Q: What does ωB97M-V//ωB97X-D3(BJ) give for the gas-phase ligand exchange Al(N(CH3)2)3 + Al(CH3)3 → Al(N(CH3)2)2(CH3) + Al(N(CH3)2)(CH3)2 (remark: not checked against measurements)?
A: The ΔrG(200 °C, 1 bar) is -24.7 kJ/mol, the ΔrG(300 °C, 1 bar) is -26.3 kJ/mol and the ΔrG(400 °C, 1 bar) is -27.9 kJ/mol.